Compound, Symmetry, Case, Method, Remark, Result
tetragonal CuAlTe2 (110), "I-42d, tetragonal", 6.4 Å thick layer, PBEsol, -, mean nearest-neighbour distance 2.549 Å; distance between the top and bottom atomic planes of the slab 4.884 Å; separation of the closest pair of atoms 2.514 Å
trigonal Ga2AlAs3 (11-20), "P3m1, trigonal", 10.1 Å thick layer, PBEsol, -, mean nearest-neighbour distance 2.448 Å; distance between the top and bottom atomic planes of the slab 8.526 Å; separation of the closest pair of atoms 2.424 Å
hexagonal Cu3Sn (0001), "P6_3/mmc, hexagonal", 6.4 Å thick layer, r2SCAN, -, mean nearest-neighbour distance 2.620 Å; distance between the top and bottom atomic planes of the slab 4.798 Å; separation of the closest pair of atoms 2.573 Å
cubic CsRbPtCl6 (110), "F-43m, cubic", 3.7 Å thick layer, PBE, -, mean nearest-neighbour distance 2.589 Å; distance between the top and bottom atomic planes of the slab 3.325 Å; separation of the closest pair of atoms 2.353 Å
wurtzite CdTe, P63mc, "(11-20) surface, 4.7 Å film", PBE, -, mean nearest-neighbour distance 2.785 Å; distance between the top and bottom atomic planes of the slab 2.814 Å; separation of the closest pair of atoms 2.785 Å
trigonal Sn3SiGeC3, "P3m1, trigonal", "ultrathin sheet, number of layers: 1", rev-vdW-DF2, -, mean nearest-neighbour distance 2.041 Å; thickness d from the bottommost to the topmost atom 11.51 Å; a-axis lattice constant 3.270 Å
tetragonal BaFe2P2 (101), "I4/mmm, tetragonal", 3.6 Å thick layer, PBEsol, doubtful, mean nearest-neighbour distance 2.367 Å; distance between the top and bottom atomic planes of the slab 2.463 Å; separation of the closest pair of atoms 2.136 Å
Ge3SSeTe, P3m1, "sheet, 2 layers", rev-vdW-DF2, -, mean nearest-neighbour distance 2.636 Å; thickness d from the bottommost to the topmost atom 19.80 Å; average interlayer spacing 10.94 Å
monoclinic As2Sb2SeTe5, "Pm, monoclinic", "ultrathin sheet, number of layers: 1", PBE+D3(BJ), -, mean nearest-neighbour distance 2.838 Å; thickness d from the bottommost to the topmost atom 7.222 Å; a-axis lattice constant 4.075 Å; b lattice parameter 7.043 Å
wurtzite GaP, P63mc, "(10-10) surface, 6.7 Å film", PBE, -, mean nearest-neighbour distance 2.322 Å; distance between the top and bottom atomic planes of the slab 4.945 Å; separation of the closest pair of atoms 2.281 Å
tetragonal CoNiIn2 (110), "P4/mmm, tetragonal", 6.6 Å thick layer, PBEsol, -, mean nearest-neighbour distance 2.621 Å; distance between the top and bottom atomic planes of the slab 4.718 Å; separation of the closest pair of atoms 2.553 Å
monoclinic NbS2Cl2, "C2/m, monoclinic", "ultrathin sheet, 2 layers thick", PBE+D3(BJ), -, mean nearest-neighbour distance 2.328 Å; thickness d from the bottommost to the topmost atom 10.28 Å; average interlayer spacing 6.219 Å